{"formula": "conversion of Al(CH3CH(CH2)CH3)2* and RhF6* into Al(CH3CH(CH2)CH3)2F* and RhF5* on aluminum/rhodium-terminated RhAl(110)", "xc": "rev-vdW-DF2", "remark": "further bonds break past the saddle", "Rh-F distance in the transition state (breaking bond) [Å]": 2.67, "Al-F distance in the transition state (forming bond) [Å]": 3.02, "magnitude of the transition state's imaginary frequency (rigid slab) [cm-1]": 86, "net Bader charge on the adsorbate in the transition state [e]": -1.80}